a-InGaZnO<sub>4</sub> obtained at a quenching rate of 3 K ps⁻¹, In atom (bonded to 6 O; 3.78 Å from the defect) at interstitial H (charge -1; as H on metal; nearest metals In at 1.8 Å, Ga at 1.9 Å, Ga at 2.5 Å, Ga at 2.8 Å and In at 3.8 Å)
functional: HSE06 on r2SCAN geometries
remark: such values missed their lab check, which had only other elements; a learned potential made the glass; usually not the lowest form at this charge; includes a lasting rearrangement of the glass
¹¹⁵In NQCC (C_Q): -98 MHz